formula & symmetry & system & method & result \\
\hline
monoclinic HfO$_2$ & - & H$_{\mathrm{i}}$-Sc$_{\mathrm{Hf}}$ pair & PBE0 & pair binding energy for Sc$_{\mathrm{Hf}}^{×}$ + H$_{\mathrm{i}}^{•}$ ⇌ (Sc$_{\mathrm{Hf}}$-H$_{\mathrm{i}}$)$^{•}$ (positive = bound) 0.27 eV; pair binding energy for Sc$_{\mathrm{Hf}}$′ + H$_{\mathrm{i}}^{•}$ ⇌ (Sc$_{\mathrm{Hf}}$-H$_{\mathrm{i}}$)$^{×}$ (positive = bound) 0.50 eV; pair binding energy for Sc$_{\mathrm{Hf}}$′ + H$_{\mathrm{i}}$′ ⇌ (Sc$_{\mathrm{Hf}}$-H$_{\mathrm{i}}$)′′ (positive = bound) -0.13 eV \\
α-quartz SiO2 & P3221 & C on O's site next to N on O's site & HSE06 & pair binding energy for C$_{\mathrm{O}}^{•}$ + N$_{\mathrm{O}}^{×}$ ⇌ (C$_{\mathrm{O}}$-N$_{\mathrm{O}}$)$^{•}$ (positive = bound) 4.44 eV; pair binding energy for C$_{\mathrm{O}}^{×}$ + N$_{\mathrm{O}}^{×}$ ⇌ (C$_{\mathrm{O}}$-N$_{\mathrm{O}}$)$^{×}$ (positive = bound) 2.66 eV \\